Calculated properties

2H-WS$_{2}$ (P63/mmc) containing 2.3×10²¹ cm⁻³ substitutional Se_S defects (6.25% of S sites), bulk layered crystal, periodic array of neutral dopants, at the undoped r2SCAN+rVV10 lattice, no spin-orbit coupling by TASK on r²SCAN+rVV10 geometries (remark: not checked against measurements) => separation above the conduction band edge of the valley at 0.25 of the way from K to H, undoped host 0.022 eV, change on doping in the energy of the conduction valley at 0.25 of the way from K to H relative to the band edge 0.070 eV
hexagonal 2H-WSe$_{2}$ (P63/mmc) with W sites 4.17% occupied by Os (6.7×10²⁰ dopants/cm³), bulk layered crystal, periodic array of neutral dopants, at the undoped r2SCAN+rVV10 lattice, site symmetry mm2, no spin-orbit coupling by r²SCAN on r²SCAN+rVV10 geometries (remark: not checked against measurements) => separation above the conduction band edge of the valley at 0.25 of the way from K to H, undoped host 0.255 eV, change on doping in the energy of the conduction valley at 0.25 of the way from K to H relative to the band edge 0.032 eV, depth of the K hole valley below the top of the valence band in the undoped host 0.225 eV, variation with doping of the valence-band valley depth at K below the VB maximum -0.035 eV